Simulation summary

Pb3TaHf2O9 (P-3m1) was studied in MACE-MPA-0 (machine-learned potential), where its compression modulus equals 164 GPa.
YZrPt2 (P4/mmm) was studied in PBEsol, where its compression modulus equals 136 GPa.
Fe2Co3Pt4 (C2/m) was studied in EAM (force field), where its compression modulus equals 216 GPa.
PtCu3Al (Imm2) was studied in r2SCAN, where its compression modulus equals 171 GPa.
Cd4SSe2Te (P-4m2) was studied in PET-OMAD-S+D3(BJ) (machine-learned potential), where its compression modulus equals 55 GPa.
Within MACE-MPA-0 (machine-learned potential), CaLaRh4Ge4 (P4/mmm) is found to have a compression modulus of 89 GPa.
Within HSE06, CuZrN2 (P3m1) is found to have a compression modulus of 185 GPa.
Within PET-OMat-S (machine-learned potential), NbPt2Al3 (P4/mmm) is found to have a compression modulus of 164 GPa.
Within SevenNet-l3i5 (machine-learned potential), HgMg7S6Se2 (P3m1) is found to have a compression modulus of 52 GPa.
Pb2WTiO6 (C2/m) was studied in HSE06, where its compression modulus equals 200 GPa.
Within SevenNet-0 (machine-learned potential), CaB4O7 (Cmcm) is found to have a compression modulus of 178 GPa.
Ta2GaC (R-3m) was studied in PBEsol, where its compression modulus equals 198 GPa.
Pd2Si (Fm-3m) was studied in optB86b-vdW, where its compression modulus equals 169 GPa.
Within CHGNet 0.3.0 (machine-learned potential), Gd2Mn2O7 (C2/m) (remark: doubtful: it relaxed to a cell whose proportions differ from the given one's by over 8%) is found to have a compression modulus of 90 GPa.
Within PET-OMat-S (machine-learned potential), CrFePt6 (P4/mmm) is found to have a compression modulus of 176 GPa.
YAgTe2 (P-3m1) was studied in AM05, where its compression modulus equals 57 GPa.